First-principles data

At the DFT-LDA level, wurtzite-type AlN with Y substituting 8.33% of the cations in c-axis-oriented columns (unstrained Al₄₄Y₄N₄₈ supercell) shows a piezoelectrically stiffened longitudinal sound velocity along the c axis of 10.20 km/s. According to DFT-LDA, wurtzite AlN with Sr on 4.17% of the cation sites and Ti on 4.17% of the cation sites (stress-free, one quasi-random Al44Sr2Ti2N48 cell) has a piezoelectrically stiffened longitudinal sound velocity along the c axis of 10.07 km/s. According to DFT (PBEsol), wurtzite Al₀.₇₅Sc₀.₂₅N containing 2.08 at.% boron relative to total cations (unstressed, disorder represented by a single Al₃₅Sc₁₂BN₄₈ quasirandom cell) has a piezoelectrically stiffened longitudinal sound velocity along the c axis of 9.02 km/s. According to r2SCAN+rVV10, wurtzite ZnO co-doped with Li (16.7% of cation sites) and Al (16.7% of cation sites) (unstressed, disorder represented by a single Zn₃₂Li₈Al₈O₄₈ quasirandom cell) (remark: not checked against measurements) has a piezoelectrically stiffened longitudinal sound velocity along the c axis of 6.46 km/s. At the DFT-LDA level, wurtzite AlN with Li on 2.08% of the cation sites and Hf on 4.17% of the cation sites (stress-free, one quasi-random Al45Hf2LiN48 cell) shows a piezoelectrically stiffened longitudinal sound velocity along the c axis of 9.85 km/s. At the r2SCAN+rVV10 level, wurtzite AlN containing 8.33 at.% scandium relative to total cations ((0001)-oriented film at +3% biaxial strain, single Al₄₄Sc₄N₄₈ special quasirandom structure) (remark: not checked against measurements) shows a piezoelectrically stiffened longitudinal sound velocity along the c axis of 9.83 km/s. At the r2SCAN meta-GGA level, O-substituted wurtzite Al₀.₇₅Sc₀.₂₅N (anion-site fraction 6.25%) with compensating cation vacancies (cation-site fraction 2.08%) (unstressed, disorder represented by a single Al₃₅Sc₁₂N₄₅O₃ quasirandom cell) shows a piezoelectrically stiffened longitudinal sound velocity along the c axis of 9.37 km/s. At the HSE06 hybrid DFT level, wurtzite AlN containing 8.33 at.% lutetium relative to total cations (unstressed, disorder represented by a single Al₄₄Lu₄N₄₈ quasirandom cell) shows a piezoelectrically stiffened longitudinal sound velocity along the c axis of 9.38 km/s. At the DFT (PBEsol) level, wurtzite GaN co-doped with Li (2.08% of cation sites) and Ti (4.17% of cation sites) (unstressed, disorder represented by a single Ga₄₅Ti₂LiN₄₈ quasirandom cell) (remark: not checked against measurements) shows a piezoelectrically stiffened longitudinal sound velocity along the c axis of 7.79 km/s. According to r2SCAN meta-GGA, wurtzite ZnO containing 8.33 at.% beryllium relative to total cations ((0001)-oriented film at -1% biaxial strain, single Zn₄₄Be₄O₄₈ special quasirandom structure) (remark: not checked against measurements) has a piezoelectrically stiffened longitudinal sound velocity along the c axis of 6.84 km/s. According to DFT (PBEsol), O-substituted wurtzite Al₀.₆₇Sc₀.₃₃N (anion-site fraction 12.5%) with compensating cation vacancies (cation-site fraction 4.17%) (unstressed, disorder represented by a single Al₃₀Sc₁₆N₄₂O₆ quasirandom cell) has a piezoelectrically stiffened longitudinal sound velocity along the c axis of 8.15 km/s. At the r2SCAN meta-GGA level, wurtzite GaN containing 33.3 at.% scandium relative to total cations ((0001)-oriented film at +1% biaxial strain, single Ga₃₂Sc₁₆N₄₈ special quasirandom structure) (remark: not checked against measurements) shows a piezoelectrically stiffened longitudinal sound velocity along the c axis of 6.97 km/s. According to r2SCAN+rVV10, wurtzite Ga₀.₇₅Sc₀.₂₅N containing 2.08 at.% boron relative to total cations (unstressed, disorder represented by a single Ga₃₅Sc₁₂BN₄₈ quasirandom cell) (remark: not checked against measurements) has a piezoelectrically stiffened longitudinal sound velocity along the c axis of 7.36 km/s. According to DFT-LDA, wurtzite AlN with B on 25% of the cation sites (stress-free, one quasi-random Al36B12N48 cell) has a piezoelectrically stiffened longitudinal sound velocity along the c axis of 11.00 km/s. According to DFT-LDA, wurtzite GaN with Li on 8.33% of the cation sites and Si on 16.7% of the cation sites (stress-free, one quasi-random Ga36Si8Li4N48 cell) (remark: not checked against measurements) has a piezoelectrically stiffened longitudinal sound velocity along the c axis of 8.41 km/s. At the r2SCAN meta-GGA level, B4 GaN with 8.33% As occupancy of the anion site (unstrained Ga₄₈N₄₄As₄ supercell) (remark: not checked against measurements) shows a piezoelectrically stiffened longitudinal sound velocity along the c axis of 7.75 km/s. According to DFT (PBEsol), wurtzite Al0.67Sc0.33N with B on 16.7% of the cation sites ((0001) film at -3% biaxial strain, one quasi-random Al24Sc16B8N48 cell) (remark: not checked against measurements) has a piezoelectrically stiffened longitudinal sound velocity along the c axis of 8.63 km/s. According to r2SCAN meta-GGA, wurtzite AlN containing 8.33 at.% lanthanum relative to total cations ((0001)-oriented film at +1% biaxial strain, single Al₄₄La₄N₄₈ special quasirandom structure) (remark: not checked against measurements) has a piezoelectrically stiffened longitudinal sound velocity along the c axis of 9.62 km/s. According to r2SCAN meta-GGA, wurtzite GaN containing 50 at.% indium relative to total cations (unstressed, disorder represented by a single Ga₂₄In₂₄N₄₈ quasirandom cell) (remark: not checked against measurements) has a piezoelectrically stiffened longitudinal sound velocity along the c axis of 6.76 km/s. According to HSE06 hybrid DFT, wurtzite AlN co-doped with Sr (25% of cation sites) and Hf (25% of cation sites) (unstressed, disorder represented by a single Al₂₄Sr₁₂Hf₁₂N₄₈ quasirandom cell) has a piezoelectrically stiffened longitudinal sound velocity along the c axis of 5.60 km/s. At the DFT-LDA level, wurtzite AlN co-doped with In (4.17% of cation sites) and Y (4.17% of cation sites) (unstressed, disorder represented by a single Al₄₄In₂Y₂N₄₈ quasirandom cell) shows a piezoelectrically stiffened longitudinal sound velocity along the c axis of 10.02 km/s. According to r2SCAN meta-GGA, wurtzite AlN co-doped with Ca (16.7% of cation sites) and Ti (16.7% of cation sites) ((0001)-oriented film at +3% biaxial strain, single Al₃₂Ca₈Ti₈N₄₈ special quasirandom structure) (remark: not checked against measurements) has a piezoelectrically stiffened longitudinal sound velocity along the c axis of 8.38 km/s. At the DFT (PBEsol) level, wurtzite AlN co-doped with Zn (8.33% of cation sites) and Hf (8.33% of cation sites) ((0001)-oriented film at -2% biaxial strain, single Al₄₀Zn₄Hf₄N₄₈ special quasirandom structure) (remark: not checked against measurements) shows a piezoelectrically stiffened longitudinal sound velocity along the c axis of 9.13 km/s. According to r2SCAN meta-GGA, wurtzite AlN co-doped with Ca (8.33% of cation sites) and Si (8.33% of cation sites) ((0001)-oriented film at -2% biaxial strain, single Al₄₀Ca₄Si₄N₄₈ special quasirandom structure) (remark: not checked against measurements) has a piezoelectrically stiffened longitudinal sound velocity along the c axis of 10.87 km/s. At the r2SCAN meta-GGA level, wurtzite GaN in which Mg replaces 18.8% of the cations and 6.25% of the N sites are left vacant for charge compensation (unstressed, disorder represented by a single Ga₃₉Mg₉N₄₅ quasirandom cell) (remark: not checked against measurements) shows a piezoelectrically stiffened longitudinal sound velocity along the c axis of 7.63 km/s. At the HSE06 hybrid DFT level, wurtzite GaN co-doped with Be (12.5% of cation sites) and Ti (12.5% of cation sites) (unstressed, disorder represented by a single Ga₃₆Be₆Ti₆N₄₈ quasirandom cell) (remark: not checked against measurements) shows a piezoelectrically stiffened longitudinal sound velocity along the c axis of 7.83 km/s. According to DFT-LDA, wurtzite AlN co-doped with Mg (16.7% of cation sites) and Zr (16.7% of cation sites) ((0001)-oriented film at +2% biaxial strain, single Al₃₂Mg₈Zr₈N₄₈ special quasirandom structure) (remark: not checked against measurements) has a piezoelectrically stiffened longitudinal sound velocity along the c axis of 8.17 km/s. At the r2SCAN+rVV10 level, wurtzite AlN co-doped with Ca (8.33% of cation sites) and Zr (8.33% of cation sites) ((0001)-oriented film at +1% biaxial strain, single Al₄₀Ca₄Zr₄N₄₈ special quasirandom structure) (remark: not checked against measurements) shows a piezoelectrically stiffened longitudinal sound velocity along the c axis of 9.36 km/s. According to HSE06 hybrid DFT, wurtzite GaN containing 41.7 at.% gadolinium relative to total cations (unstressed, disorder represented by a single Ga₂₈Gd₂₀N₄₈ quasirandom cell) (remark: not checked against measurements) has a piezoelectrically stiffened longitudinal sound velocity along the c axis of 5.55 km/s. According to r2SCAN meta-GGA, wurtzite AlN containing 16.7 at.% indium relative to total cations ((0001)-oriented film at -2% biaxial strain, single Al₄₀In₈N₄₈ special quasirandom structure) (remark: not checked against measurements) has a piezoelectrically stiffened longitudinal sound velocity along the c axis of 9.95 km/s. According to DFT-LDA, wurtzite GaN co-doped with Mg (25% of cation sites) and Sn (25% of cation sites) (unstressed, disorder represented by a single Ga₂₄Mg₁₂Sn₁₂N₄₈ quasirandom cell) (remark: not checked against measurements; the gap is narrow, which makes responses unsure) has a piezoelectrically stiffened longitudinal sound velocity along the c axis of 7.24 km/s. According to DFT (PBEsol), cation-deficient wurtzite Al₀.₇₅Sc₀.₂₅N with 2.08% of cation sites vacant to compensate Hf on 6.25% of cation sites ((0001)-oriented film at -1% biaxial strain, single Al₃₂Sc₁₂Hf₃N₄₈ special quasirandom structure) (remark: not checked against measurements) has a piezoelectrically stiffened longitudinal sound velocity along the c axis of 8.09 km/s.